## one Ru atom replacing one Si atom 1.5 Å under the Si-terminated (011) face of IrSi, axes b < a < c
rev-vdW-DF2 results
remark: this method missed its lab check on pure metals; a whole plane shifted sideways, so it may depend on the slab's size
reaction energy ΔE for host + Ru(s) → Ru-substituted host + Si(s): 2.76 eV